DFT results

scalar-relativistic r²SCAN run on single gas-phase pair of neutral S and Sr atoms, stationary S atom bombarded by Sr at the stated lab energy, classical treatment, repulsive wall only, lowest state found (remark: not checked against measurements) finished: nuclear stopping cross section (at 373 eV) = 598 eV Å², nuclear stopping cross section (at 1120 eV) = 1050 eV Å², nuclear stopping cross section (at 3733 eV) = 1670 eV Å², nuclear stopping cross section (at 11199 eV) = 2380 eV Å²
scalar-relativistic r²SCAN run on single gas-phase pair of neutral P and Rb atoms, stationary P atom bombarded by Rb at the stated lab energy, classical treatment, repulsive wall only, lowest state found (remark: not checked against measurements) finished: nuclear stopping cross section (at 376 eV) = 588 eV Å², nuclear stopping cross section (at 1128 eV) = 1020 eV Å², nuclear stopping cross section (at 3759 eV) = 1600 eV Å², nuclear stopping cross section (at 11278 eV) = 2260 eV Å²
scalar-relativistic r²SCAN run on single gas-phase pair of neutral Zn and As atoms, stationary Zn atom bombarded by As at the stated lab energy, classical treatment, repulsive wall only, lowest state found (remark: not checked against measurements) finished: nuclear stopping cross section (at 215 eV) = 391 eV Å², nuclear stopping cross section (at 644 eV) = 747 eV Å², nuclear stopping cross section (at 2146 eV) = 1390 eV Å², nuclear stopping cross section (at 6438 eV) = 2120 eV Å²
scalar-relativistic r²SCAN run on single gas-phase pair of neutral Be and Ge atoms, stationary Ge atom bombarded by Be at the stated lab energy, classical treatment, repulsive wall only, lowest state found (remark: not checked against measurements) finished: nuclear stopping cross section (at 112 eV) = 42.4 eV Å², nuclear stopping cross section (at 337 eV) = 66.4 eV Å², nuclear stopping cross section (at 1124 eV) = 93.4 eV Å², nuclear stopping cross section (at 3372 eV) = 109 eV Å²
scalar-relativistic r²SCAN run on an isolated pair of neutral Cd atoms, lowest electronic state found, classical scattering by the repulsive part of the potential, Cd striking Cd at rest, by laboratory energy (remark: not checked against measurements) finished: nuclear stopping cross section (at 200 eV) = 545 eV Å², nuclear stopping cross section (at 600 eV) = 1050 eV Å², nuclear stopping cross section (at 2000 eV) = 1940 eV Å², nuclear stopping cross section (at 6000 eV) = 3200 eV Å²
scalar-relativistic r²SCAN run on single gas-phase pair of neutral B and W atoms, stationary B atom bombarded by W at the stated lab energy, classical treatment, repulsive wall only, lowest state found (remark: not checked against measurements) finished: nuclear stopping cross section (at 1801 eV) = 472 eV Å², nuclear stopping cross section (at 5402 eV) = 832 eV Å², nuclear stopping cross section (at 18006 eV) = 1340 eV Å², nuclear stopping cross section (at 54019 eV) = 1840 eV Å²
scalar-relativistic r²SCAN run on an isolated pair of neutral He and W atoms, lowest electronic state found, classical scattering by the repulsive part of the potential, He striking W at rest, by laboratory energy (remark: not checked against measurements) finished: nuclear stopping cross section (at 102 eV) = 7.41 eV Å², nuclear stopping cross section (at 307 eV) = 11.6 eV Å², nuclear stopping cross section (at 1022 eV) = 16.6 eV Å², nuclear stopping cross section (at 3065 eV) = 20.0 eV Å²
scalar-relativistic r²SCAN run on single gas-phase pair of neutral Co and Pd atoms, stationary Co atom bombarded by Pd at the stated lab energy, classical treatment, repulsive wall only, lowest state found (remark: not checked against measurements) finished: nuclear stopping cross section (at 281 eV) = 500 eV Å², nuclear stopping cross section (at 842 eV) = 952 eV Å², nuclear stopping cross section (at 2806 eV) = 1780 eV Å², nuclear stopping cross section (at 8417 eV) = 2920 eV Å²